crystal  case  theory  remark  change in vacuum level on surface modification, aligned to the potential in the slab interior [eV]
AlN(0001) with 75% of the surface Al atoms terminated by OH and 25% by H2O, after adsorption of 8.0 HF/nm²  surface area of 1.00 nm² per cell  RPBE//r²SCAN+rVV10  a rebuilt layer, which a real surface needn't reach; the polar slab has an unscreened field; the starting surface has a lower form  0.24
bare ZrO2(001) (monoclinic, rearranged, 5.6 O replaced per nm², 2 Cl added per O removed)  surface area of 1.07 nm² per cell  HSE06//r²SCAN+rVV10  a rebuilt layer, which a real surface needn't reach  0.83